| compound | symmetry | system | functional | remark | result |
|---|---|---|---|---|---|
| (11-20) Ga3AlN4 surface | P3m1 | 6.3 Å thin film | HSE06@PBE | - | valence band maximum below the vacuum level 6.8 eV |
| WMoTe4 | Cm | sheet, 1 layer | PBE+D3(BJ) | - | valence band maximum below the vacuum level 4.7 eV |
| Ge3As4 | P-43m | - | PBE | - | volume 24 Å^3/atom |
| PdAu | P4/nmm | - | PBE | - | unit-cell parameter a 2.862 Å; cell parameter along the c axis 8.103 Å |
| GaAlN2 | R3m | (11-20) surface, 9.4 Å film | optB86b-vdW | doubtful: it includes the strain energy of another functional's geometry | specific surface energy 2.3 J/m² |
| In2SeS | R3m | sheet, 2L | HSE06@PBE | - | computed minimum direct band gap 1.851 eV |
| ThSb (thorium monoantimonide) | - | (001) film, ≈13-Å-thick layer | PBEsol | - | electron work function 3.7 eV |
| (0001) V2Mn surface | P-3m1 | 13.0 Å thin film | LDA | doubtful: it includes the strain energy of another functional's geometry | specific surface energy 3.3 J/m² |